Q: What does r2SCAN+rVV10 give for the band of the O-H stretch of OH bonded to Si (one mode per cell) at the reacting site before the step O-SiMe3* + SiH2(NEt2)2 → O-SiH2(NEt2)* + SiMe3(NEt2) (earlier: SiMe3(NMe2) binds at O-H and loses NMe2 as HNMe2) on hydroxylated (101) face of α-cristobalite SiO2 with 4.9 OH nm⁻² present as single silanols (1.6 nm² cell) (remark: not checked against measurements)?
A: The infrared band strength per cell for out-of-plane polarisation is 29 km/mol.